{"formula": "VCeOTe₂", "sg": "C2/m", "xc": "DFT-r2SCAN", "states at the Fermi level per eV per atom of its element (Ce 5d)": 0.058, "states at the Fermi level per eV per atom of its element (Ce 4f)": 1.84, "states at the Fermi level per eV per atom of its element (V 3d)": 0.80, "states at the Fermi level per eV per atom of its element (O 2p)": 0.041, "states at the Fermi level per eV per atom of its element (Te 5s)": 0.007, "states at the Fermi level per eV per atom of its element (Te 5p)": 0.22}
{"formula": "Yb₂CaLi₄As₂P₂", "sg": "Immm", "xc": "DFT-r2SCAN", "states at the Fermi level per eV per atom of its element (Ca 3d)": 0.19, "states at the Fermi level per eV per atom of its element (Yb 5d)": 0.056, "states at the Fermi level per eV per atom of its element (Yb 4f)": 2.53, "states at the Fermi level per eV per atom of its element (As 4s)": 0.003, "states at the Fermi level per eV per atom of its element (As 4p)": 0.044, "states at the Fermi level per eV per atom of its element (P 3p)": 0.18}
{"formula": "InRh₄TiMg₂", "sg": "P4/mmm", "xc": "DFT-r2SCAN", "states at the Fermi level per eV per atom of its element (Ti 3d)": 0.29, "states at the Fermi level per eV per atom of its element (Rh 4d)": 0.24, "states at the Fermi level per eV per atom of its element (In 5s)": 0.013, "states at the Fermi level per eV per atom of its element (In 5p)": 0.19}
{"formula": "AuAg₃Sr₆", "sg": "P2₁/m", "xc": "DFT-r2SCAN", "states at the Fermi level per eV per atom of its element (Sr 4d)": 0.80, "states at the Fermi level per eV per atom of its element (Ag 4d)": 0.025, "states at the Fermi level per eV per atom of its element (Au 5d)": 0.044}
{"formula": "IrRu₃V₂", "sg": "P2/m", "xc": "DFT-r2SCAN", "states at the Fermi level per eV per atom of its element (V 3d)": 0.99, "states at the Fermi level per eV per atom of its element (Ru 4d)": 0.57, "states at the Fermi level per eV per atom of its element (Ir 5d)": 0.55}
{"formula": "TiCu5Zn4", "sg": "P4/mmm", "xc": "DFT-r2SCAN", "states at the Fermi level per eV per atom of its element (Ti 3d)": 1.22, "states at the Fermi level per eV per atom of its element (Cu 3d)": 0.093, "states at the Fermi level per eV per atom of its element (Zn 3d)": 0.007}
{"formula": "BiPt₂Sc₂", "sg": "P4/mbm", "xc": "DFT-r2SCAN", "states at the Fermi level per eV per atom of its element (Sc 3d)": 0.54, "states at the Fermi level per eV per atom of its element (Pt 5d)": 0.14, "states at the Fermi level per eV per atom of its element (Bi 6s)": 0.056, "states at the Fermi level per eV per atom of its element (Bi 6p)": 0.33}
{"formula": "ordered ZrZnIn₀.₅Ga₀.₅", "sg": "P6̄m2", "xc": "DFT-r2SCAN", "states at the Fermi level per eV per atom of its element (Zr 4d)": 0.84, "states at the Fermi level per eV per atom of its element (Zn 3d)": 0.013, "states at the Fermi level per eV per atom of its element (In 5s)": 0.006, "states at the Fermi level per eV per atom of its element (In 5p)": 0.089, "states at the Fermi level per eV per atom of its element (Ga 4s)": 0.008, "states at the Fermi level per eV per atom of its element (Ga 4p)": 0.15}
{"formula": "AlIr₂Ca₂", "sg": "Immm", "xc": "DFT-r2SCAN", "states at the Fermi level per eV per atom of its element (Ca 3d)": 0.15, "states at the Fermi level per eV per atom of its element (Ir 5d)": 0.36, "states at the Fermi level per eV per atom of its element (Al 3p)": 0.24}
{"formula": "La₄CAs", "sg": "C2/c", "xc": "DFT-r2SCAN", "states at the Fermi level per eV per atom of its element (La 5d)": 0.87, "states at the Fermi level per eV per atom of its element (La 4f)": 0.067, "states at the Fermi level per eV per atom of its element (C 2p)": 0.14, "states at the Fermi level per eV per atom of its element (As 4s)": 0.013, "states at the Fermi level per eV per atom of its element (As 4p)": 0.10}
{"formula": "Sn₂ZnPt₂NiLa₃", "sg": "Amm2", "xc": "DFT-r2SCAN", "states at the Fermi level per eV per atom of its element (La 5d)": 0.76, "states at the Fermi level per eV per atom of its element (La 4f)": 0.10, "states at the Fermi level per eV per atom of its element (Ni 3d)": 0.65, "states at the Fermi level per eV per atom of its element (Pt 5d)": 0.16, "states at the Fermi level per eV per atom of its element (Zn 3d)": 0.012, "states at the Fermi level per eV per atom of its element (Sn 5s)": 0.039}
{"formula": "Rh₂YGeSi", "sg": "I4mm", "xc": "DFT-r2SCAN", "states at the Fermi level per eV per atom of its element (Y 4d)": 0.71, "states at the Fermi level per eV per atom of its element (Rh 4d)": 0.45, "states at the Fermi level per eV per atom of its element (Ge 4s)": 0.021, "states at the Fermi level per eV per atom of its element (Ge 4p)": 0.30, "states at the Fermi level per eV per atom of its element (Si 3p)": 0.22}
{"formula": "ordered ScGa₁.₅Al₀.₅", "sg": "Fmmm", "xc": "DFT-r2SCAN", "states at the Fermi level per eV per atom of its element (Sc 3d)": 0.66, "states at the Fermi level per eV per atom of its element (Ga 4s)": 0.029, "states at the Fermi level per eV per atom of its element (Ga 4p)": 0.16, "states at the Fermi level per eV per atom of its element (Al 3p)": 0.18}
{"formula": "In₂Au₈Mn", "sg": "Immm", "xc": "DFT-r2SCAN", "states at the Fermi level per eV per atom of its element (Mn 3d)": 0.27, "states at the Fermi level per eV per atom of its element (Au 5d)": 0.098, "states at the Fermi level per eV per atom of its element (In 5s)": 0.14, "states at the Fermi level per eV per atom of its element (In 5p)": 0.42}
{"formula": "Pt₃CoSc₄", "sg": "Pmmm", "xc": "DFT-r2SCAN", "states at the Fermi level per eV per atom of its element (Sc 3d)": 0.28, "states at the Fermi level per eV per atom of its element (Co 3d)": 0.092, "states at the Fermi level per eV per atom of its element (Pt 5d)": 0.14}
{"formula": "ordered W₀.₂₅Mo₀.₇₅Te₀.₅Se₀.₅S", "sg": "P3m1", "xc": "r²SCAN+rVV10", "states at the Fermi level per eV per atom of its element (W 5d)": 0.001, "states at the Fermi level per eV per atom of its element (Mo 4d)": 0.087, "states at the Fermi level per eV per atom of its element (Te 5s)": 0.00, "states at the Fermi level per eV per atom of its element (Te 5p)": 0.19, "states at the Fermi level per eV per atom of its element (Se 4p)": 0.00, "states at the Fermi level per eV per atom of its element (S 3p)": 0.007}
{"formula": "Ru₂CeGe₂", "sg": "I4/mmm", "xc": "DFT-r2SCAN", "states at the Fermi level per eV per atom of its element (Ce 5d)": 0.41, "states at the Fermi level per eV per atom of its element (Ce 4f)": 0.96, "states at the Fermi level per eV per atom of its element (Ru 4d)": 0.46, "states at the Fermi level per eV per atom of its element (Ge 4s)": 0.032, "states at the Fermi level per eV per atom of its element (Ge 4p)": 0.18}
{"formula": "Ba3In2Ge2", "sg": "Immm", "xc": "DFT-r2SCAN", "states at the Fermi level per eV per atom of its element (Ba 5d)": 0.49, "states at the Fermi level per eV per atom of its element (In 5s)": 0.037, "states at the Fermi level per eV per atom of its element (In 5p)": 0.26, "states at the Fermi level per eV per atom of its element (Ge 4s)": 0.006, "states at the Fermi level per eV per atom of its element (Ge 4p)": 0.19}
{"formula": "Rh₂ZrSr", "sg": "P4/mmm", "xc": "DFT-r2SCAN", "states at the Fermi level per eV per atom of its element (Sr 4d)": 0.25, "states at the Fermi level per eV per atom of its element (Zr 4d)": 0.28, "states at the Fermi level per eV per atom of its element (Rh 4d)": 0.25}
{"formula": "ordered Na₀.₅Li₁.₅Ge", "sg": "Pnma", "xc": "DFT-r2SCAN", "states at the Fermi level per eV per atom of its element (Ge 4s)": 0.013, "states at the Fermi level per eV per atom of its element (Ge 4p)": 0.41}
{"formula": "Rh₂Ni₅Cr₂", "sg": "C2/m", "xc": "DFT-r2SCAN", "states at the Fermi level per eV per atom of its element (Cr 3d)": 1.07, "states at the Fermi level per eV per atom of its element (Ni 3d)": 1.08, "states at the Fermi level per eV per atom of its element (Rh 4d)": 0.86}
{"formula": "Ga₃Sr₂Ge", "sg": "Fmmm", "xc": "DFT-r2SCAN", "states at the Fermi level per eV per atom of its element (Sr 4d)": 0.30, "states at the Fermi level per eV per atom of its element (Ga 4s)": 0.002, "states at the Fermi level per eV per atom of its element (Ga 4p)": 0.17, "states at the Fermi level per eV per atom of its element (Ge 4s)": 0.003, "states at the Fermi level per eV per atom of its element (Ge 4p)": 0.17}
{"formula": "YNiPb", "sg": "Pnma", "xc": "DFT-r2SCAN", "states at the Fermi level per eV per atom of its element (Y 4d)": 0.52, "states at the Fermi level per eV per atom of its element (Ni 3d)": 0.49, "states at the Fermi level per eV per atom of its element (Pb 6s)": 0.018, "states at the Fermi level per eV per atom of its element (Pb 6p)": 0.36}
{"formula": "La₂GeSe", "sg": "C2/c", "xc": "r²SCAN+rVV10", "states at the Fermi level per eV per atom of its element (La 5d)": 0.12, "states at the Fermi level per eV per atom of its element (La 4f)": 0.033, "states at the Fermi level per eV per atom of its element (Ge 4s)": 0.001, "states at the Fermi level per eV per atom of its element (Ge 4p)": 0.28, "states at the Fermi level per eV per atom of its element (Se 4p)": 0.029}
{"formula": "AlTi₄Si₇", "sg": "I4̄m2", "xc": "DFT-r2SCAN", "states at the Fermi level per eV per atom of its element (Ti 3d)": 0.60, "states at the Fermi level per eV per atom of its element (Al 3p)": 0.055, "states at the Fermi level per eV per atom of its element (Si 3p)": 0.084}
{"formula": "ThV2Si2C", "sg": "P4/mmm", "xc": "DFT-r2SCAN", "states at the Fermi level per eV per atom of its element (Th 6d)": 0.39, "states at the Fermi level per eV per atom of its element (Th 5f)": 0.27, "states at the Fermi level per eV per atom of its element (V 3d)": 1.07, "states at the Fermi level per eV per atom of its element (Si 3p)": 0.099, "states at the Fermi level per eV per atom of its element (C 2p)": 0.11}
{"formula": "Ga₇AuSr₂", "sg": "P4̄m2", "xc": "DFT-r2SCAN", "states at the Fermi level per eV per atom of its element (Sr 4d)": 0.21, "states at the Fermi level per eV per atom of its element (Au 5d)": 0.095, "states at the Fermi level per eV per atom of its element (Ga 4s)": 0.029, "states at the Fermi level per eV per atom of its element (Ga 4p)": 0.21}
{"formula": "ScMg2Ni", "sg": "Cmcm", "xc": "DFT-r2SCAN", "states at the Fermi level per eV per atom of its element (Sc 3d)": 1.08, "states at the Fermi level per eV per atom of its element (Ni 3d)": 0.40}
{"formula": "Al₇Au₄Ca₃", "sg": "C2/m", "xc": "DFT-r2SCAN", "states at the Fermi level per eV per atom of its element (Ca 3d)": 0.42, "states at the Fermi level per eV per atom of its element (Au 5d)": 0.068, "states at the Fermi level per eV per atom of its element (Al 3p)": 0.35}
{"formula": "PuCe₂La₃N₆", "sg": "C2/m", "xc": "DFT-r2SCAN", "states at the Fermi level per eV per atom of its element (La 5d)": 0.40, "states at the Fermi level per eV per atom of its element (La 4f)": 0.045, "states at the Fermi level per eV per atom of its element (Ce 5d)": 0.20, "states at the Fermi level per eV per atom of its element (Ce 4f)": 1.58, "states at the Fermi level per eV per atom of its element (Pu 6d)": 0.17, "states at the Fermi level per eV per atom of its element (Pu 5f)": 1.31}
{"formula": "Ti3Ta2B6", "sg": "Cmmm", "xc": "DFT-r2SCAN", "states at the Fermi level per eV per atom of its element (Ti 3d)": 0.63, "states at the Fermi level per eV per atom of its element (Ta 5d)": 0.46, "states at the Fermi level per eV per atom of its element (B 2p)": 0.065}
{"formula": "InAu₂AgMg₂Y₃", "sg": "Amm2", "xc": "DFT-r2SCAN", "states at the Fermi level per eV per atom of its element (Y 4d)": 1.05, "states at the Fermi level per eV per atom of its element (Ag 4d)": 0.036, "states at the Fermi level per eV per atom of its element (Au 5d)": 0.062, "states at the Fermi level per eV per atom of its element (In 5s)": 0.040, "states at the Fermi level per eV per atom of its element (In 5p)": 0.59}